{"compound": "anatase TiO2", "system": "(N_O–H_i) defect complex, charge 0, Cs symmetry, local vibrational mode: the 2nd highest of 2, a bend or wag of H across its bond to N", "method": "DFT-r2SCAN", "remark": "may lie within the host's longitudinal optical band", "harmonic wavenumber [cm-1]": 921, "harmonic vibrational frequency with the defect's ¹⁴N replaced by ¹⁵N [cm-1]": 918}
{"compound": "baddeleyite-type HfO2", "system": "(Si_Hf–Cu_i) defect complex, charge -1, C1 symmetry, local vibrational mode: the 2nd highest of 2, mainly a stretch of O-Si", "method": "DFT-r2SCAN", "remark": "its lab check passed, but had no case like this; may lie within the host's longitudinal optical band", "harmonic wavenumber [cm-1]": 838, "ω_harm (defect ²⁸Si → ³⁰Si) [cm-1]": 833}
{"compound": "low quartz (SiO2)", "system": "(C_Si–Sn_Si) defect complex, charge 0, C1 symmetry, local vibrational mode: the 4th highest of 5, in a phonon gap", "method": "DFT-r2SCAN", "remark": "its lab check passed, but had no case like this; the structure may be metastable in r2SCAN", "harmonic wavenumber [cm-1]": 923, "ω_harm (¹²C → ¹³C at the defect's C) [cm-1]": 915}
{"compound": "β-Si3N4(0001) with 6.0 NH2 and 6.0 NH per nm²", "system": "band of the Si-N stretch of NH2 bonded to Si (mixed with the motion of the slab's own bonds; one mode per cell) at the reacting site after the step N-H* + SiMe3(NMe2) → N-SiMe2(NMe2)* + CH4, 1.5 nm² cell", "method": "DFT-PBEsol", "remark": "such values missed their lab check in r2SCAN+rVV10; the product may have lower forms", "harmonic wavenumber [cm-1]": 845}